First-principles data

We ran DFT-r2SCAN on an O atom (neighbours Ga at 1.80 Å (which has 3 O), Zn at 1.89 Å (4 O), In at 2.05 Å (6 O); 2.61 Å from the defect) at an O vacancy (charge +1; the missing O was bonded to 2 In and 1 Ga; nearest metals Ga at 1.8 Å, In at 2.0 Å, In at 2.5 Å, Ga at 3.5 Å and In at 3.5 Å) in amorphous InGaZnO4 cooled from the melt at 270 K/ps (remark: not checked against measurements; a learned potential made the glass; this form is never the stable one in HSE06) and found that its one-third of the trace of the ¹⁷O hyperfine tensor is -59.4 MHz, its smallest-magnitude principal value of the ¹⁷O hyperfine tensor is -45.7 MHz, its ¹⁷O HFC tensor principal value of intermediate magnitude is -46.4 MHz and its principal ¹⁷O hyperfine coupling constant of largest magnitude is -86.1 MHz.